Computed values

Q: What does r2SCAN give for Sm$_{2}$Co$_{5}$Ga$_{2}$ (R$\bar{3}$m)?
A: The hull distance is 105 meV atom⁻¹.

Q: What does r2SCAN give for SrPtIO$_{6}$ (P312)?
A: The hull distance is 106 meV atom⁻¹, the atomization energy per atom is 3.94 eV/atom, the calculated density is 6.33 g/cm^3 and the E$_{form}$ (SOC) is -1.080 eV/atom.

Q: What does r2SCAN give for NaCu$_{2}$(SeO$_{4}$)$_{2}$(OH)$_{2}$ (C2/m)?
A: The hull distance is 26 meV atom⁻¹ and the atomization energy per atom is 3.66 eV/atom.

Task: estimate the r2SCAN result for Fe$_{2}$PdO (Cm).
Answer: hull distance 306 meV atom⁻¹, atomization energy per atom 4.54 eV/atom, D(E$_{F}$) 0.40 per eV per atom, γ$_{bare}$ 3.80 mJ/(mol K²) and calculated density 7.47 g/cm^3

Q: What does r2SCAN give for Mg$_{2}$In$_{8}$Bi (P4/mmm)?
A: The hull distance is 76 meV atom⁻¹.

Task: estimate the r2SCAN result for Ti$_{2}$MnFe$_{3}$ (P6$_{3}$/mmc).
Answer: hull distance 18 meV atom⁻¹

Q: What does r2SCAN give for Sc$_{4}$CN (C2/m)?
A: The hull distance is 7 meV atom⁻¹, the atomization energy per atom is 5.77 eV/atom, the D(E$_{F}$) is 0.47 per eV per atom, the γ$_{bare}$ is 6.72 mJ/(mol K²) and the calculated density is 3.41 g/cm^3.

Task: estimate the r2SCAN result for Sm2Tl (Pmmn).
Answer: hull distance 5 meV atom⁻¹ and E$_{form}$ (SOC) -0.425 eV/atom